Calculated properties

BaMgSi in P4/nmm by HSE06 + SOC -> n_i at 300 K 1.5e+20 cm⁻³, n_i at 600 K 1.6e+20 cm⁻³, n_i at 900 K 1.9e+20 cm⁻³
tetragonal Sn2RuNiNb2 in I-42d, No. 122 by r2SCAN + SOC (remark: The undoped crystal's own electrons and holes change the coefficient by 10 μV/K or more up to 10¹⁹ per cm³ at 600 K and up to 10²⁰ at 900 K, and the second set's often at heavier doping and lower temperature too. Those values, of which some even have their sign reversed, hang on the gap, and on giving electrons and holes the same relaxation time. HSE06 gives these bands a gap of 0.58 eV) -> n_i at 300 K 1.7e+16 cm⁻³, n_i at 600 K 1.9e+18 cm⁻³, n_i at 900 K 1.6e+19 cm⁻³
orthorhombic TiCaN2 in Pmmn, No. 59 by r2SCAN + SOC (remark: The undoped crystal's own electrons and holes change the coefficient by 10 μV/K or more up to 10¹⁸ per cm³ at 900 K, and the second set's often at heavier doping and lower temperature too. Those values hang on the gap, and on giving electrons and holes the same relaxation time. r2SCAN usually makes a gap too narrow. HSE06 gives these bands a gap of 1.84 eV) -> n_i at 600 K 1.6e+15 cm⁻³, n_i at 900 K 1e+17 cm⁻³
hexagonal TaBaS3 in P63/mmc, No. 194 by r2SCAN + SOC (remark: The undoped crystal's own electrons and holes change the coefficient by 10 μV/K or more up to 10²¹ per cm³ at 300 K, up to 10²¹ at 600 K and up to 10²¹ at 900 K, and the second set's often at heavier doping and lower temperature too. Those values, of which some even have their sign reversed, hang on the overlap, and on giving electrons and holes the same relaxation time. r2SCAN can close a real gap) -> n_i at 300 K 7.5e+20 cm⁻³, n_i at 600 K 7.9e+20 cm⁻³, n_i at 900 K 8.6e+20 cm⁻³
orthorhombic SnSr2Te3 in Immm, No. 71 by r2SCAN + SOC (remark: The undoped crystal's own electrons and holes change the coefficient by 10 μV/K or more up to 10¹⁸ per cm³ at 900 K, and the second set's often at heavier doping and lower temperature too. Those values hang on the gap, and on giving electrons and holes the same relaxation time. r2SCAN usually makes a gap too narrow. HSE06 gives these bands a gap of 1.56 eV) -> n_i at 900 K 5.8e+16 cm⁻³
BaAu2GeSeS3 in P1 by r2SCAN + SOC (remark: The undoped crystal's own electrons and holes change the coefficient by 10 μV/K or more up to 10¹⁸ per cm³ at 900 K, and the second set's often at heavier doping and lower temperature too. Those values hang on the gap, and on giving electrons and holes the same relaxation time. r2SCAN usually makes a gap too narrow. HSE06 gives these bands a gap of 1.44 eV) -> n_i at 600 K 2.3e+15 cm⁻³, n_i at 900 K 1.1e+17 cm⁻³
tetragonal Cu2Y2O2TeSe in P4mm, No. 99 by r2SCAN + SOC -> n_i at 900 K 1.1e+16 cm⁻³
rhombohedral As8Te9 in R-3m, No. 166 by r2SCAN + SOC (remark: The undoped crystal's own electrons and holes change the coefficient by 10 μV/K or more up to 10¹⁹ per cm³ at 300 K, up to 10²⁰ at 600 K and up to 10²⁰ at 900 K, and the second set's often at heavier doping and lower temperature too. Those values, of which some even have their sign reversed, hang on the overlap, and on giving electrons and holes the same relaxation time. r2SCAN can close a real gap. HSE06 gives these bands no gap) -> n_i at 300 K 1.6e+19 cm⁻³, n_i at 600 K 4.9e+19 cm⁻³, n_i at 900 K 9.6e+19 cm⁻³
orthorhombic Ag5PO4F2 in Amm2, No. 38 by r2SCAN + SOC (remark: The undoped crystal's own electrons and holes change the coefficient by 10 μV/K or more up to 10¹⁸ per cm³ at 300 K, up to 10¹⁹ at 600 K and up to 10²⁰ at 900 K, and the second set's often at heavier doping and lower temperature too. Those values, of which some even have their sign reversed, hang on the gap, and on giving electrons and holes the same relaxation time. r2SCAN usually makes a gap too narrow. HSE06 gives these bands a gap of 1.47 eV) -> n_i at 300 K 4.2e+16 cm⁻³, n_i at 600 K 3.5e+18 cm⁻³, n_i at 900 K 1.9e+19 cm⁻³
tetragonal In2CdGeAs4 in I-42m, No. 121 by HSE06 + SOC -> n_i at 300 K 1.9e+14 cm⁻³, n_i at 600 K 5.3e+16 cm⁻³, n_i at 900 K 4.9e+17 cm⁻³
BaAg2GeSeS3 in P1 by HSE06 + SOC -> n_i at 900 K 3.2e+15 cm⁻³
monoclinic SrGe3S4 in Pm, No. 6 by r2SCAN + SOC (remark: The undoped crystal's own electrons and holes change the coefficient by 10 μV/K or more up to 10¹⁸ per cm³ at 900 K, and the second set's often at heavier doping and lower temperature too. Those values hang on the gap, and on giving electrons and holes the same relaxation time. r2SCAN usually makes a gap too narrow. HSE06 gives these bands a gap of 1.19 eV) -> n_i at 600 K 9.1e+15 cm⁻³, n_i at 900 K 3.1e+17 cm⁻³
YZnGe in P63/mmc by r2SCAN + SOC (remark: The undoped crystal's own electrons and holes change the coefficient by 10 μV/K or more up to 10²¹ per cm³ at 300 K, up to 10²¹ at 600 K and up to 10²¹ at 900 K, and the second set's often at heavier doping and lower temperature too. Those values, of which some even have their sign reversed, hang on the overlap, and on giving electrons and holes the same relaxation time. r2SCAN can close a real gap. HSE06 gives these bands no gap) -> n_i at 300 K 1.2e+21 cm⁻³, n_i at 600 K 1.3e+21 cm⁻³, n_i at 900 K 1.3e+21 cm⁻³
monoclinic HgGeSe in C2/m, No. 12 by r2SCAN + SOC (remark: The undoped crystal's own electrons and holes change the coefficient by 10 μV/K or more up to 10²⁰ per cm³ at 300 K, up to 10²⁰ at 600 K and up to 10²⁰ at 900 K, and the second set's often at heavier doping and lower temperature too. Those values, of which some even have their sign reversed, hang on the overlap, and on giving electrons and holes the same relaxation time. r2SCAN can close a real gap. HSE06 gives these bands no gap) -> n_i at 300 K 2.6e+20 cm⁻³, n_i at 600 K 2.8e+20 cm⁻³, n_i at 900 K 3.2e+20 cm⁻³
orthorhombic CuCsO in Cmcm, No. 63 by r2SCAN + SOC (remark: The undoped crystal's own electrons and holes change the coefficient by 10 μV/K or more up to 10¹⁸ per cm³ at 900 K, and the second set's often at heavier doping and lower temperature too. Those values hang on the gap, and on giving electrons and holes the same relaxation time. r2SCAN usually makes a gap too narrow. HSE06 gives these bands a gap of 2.20 eV) -> n_i at 600 K 1.1e+15 cm⁻³, n_i at 900 K 1.2e+17 cm⁻³
half-Heusler MgLiAs by r2SCAN + SOC -> n_i at 900 K 2.7e+15 cm⁻³